Calculated properties

dissociation of adsorbed cyclo[CH(SiH₃)CHCHCHCH] into adsorbed Cp and SiH₃ on the Si-terminated C49-TiSi₂(021) surface (lattice parameters a < c < b)
functional: harmonic transition-state theory on RPBE//rev-vdW-DF2
remark: the barrier may be too low, as DFT didn't follow the whole path
log10 of the forward rate constant in s⁻¹ at 200 °C: 3.3
log10 of the forward rate constant in s⁻¹ at 300 °C: 5.2
log10 of the forward rate constant in s⁻¹ at 400 °C: 6.5
log10 of the reverse rate constant in s⁻¹ at 300 °C, per site at unit coverages: 1.1
log₁₀ of the surface reaction probability per collision from the gas phase at 300 °C: -14.4

reaction Pt(CH3)2(Cp)* → Pt(CH3)(Cp)* + CH3* on Si-terminated PtSi(011) (axes b < a < c)
functional: harmonic transition-state theory on optB88-vdW//rev-vdW-DF2
remark: the same calculation in rev-vdW-DF2 missed its lab check on barriers; the barrier may be far too high, as the path may not begin at the reactant's lowest pose
log10 of the forward rate constant in s⁻¹ at 200 °C: 5.3
log10 of the forward rate constant in s⁻¹ at 300 °C: 6.7
log10 of the forward rate constant in s⁻¹ at 400 °C: 7.8

AlCl* → Al* + Cl* step on the (110) surface of RhAl with mixed Al/Rh termination
functional: harmonic transition-state theory on optB88-vdW//rev-vdW-DF2
remark: the same calculation in rev-vdW-DF2 missed its lab check on barriers
log10 of the forward rate constant in s⁻¹ at 200 °C: 2.2
log10 of the forward rate constant in s⁻¹ at 300 °C: 4.0
log10 of the forward rate constant in s⁻¹ at 400 °C: 5.3
log10 of the reverse rate constant in s⁻¹ at 300 °C, per site at unit coverages: 11.6
log₁₀ of the surface reaction probability per collision from the gas phase at 300 °C: 0.0

the reaction NH3* + Cl* → NH2* + HCl* on Mo(110)
functional: harmonic transition-state theory on optB88-vdW//rev-vdW-DF2
remark: the same calculation in rev-vdW-DF2 missed its lab check on barriers; probably too high; only an estimate, as no saddle converged
200 °C forward rate constant per site at unit coverages, log10(k/s⁻¹): -4.1
300 °C forward rate constant per site at unit coverages, log10(k/s⁻¹): -1.0
400 °C forward rate constant per site at unit coverages, log10(k/s⁻¹): 1.2
log10 of the reverse rate constant in s⁻¹ at 300 °C, per site at unit coverages: 11.6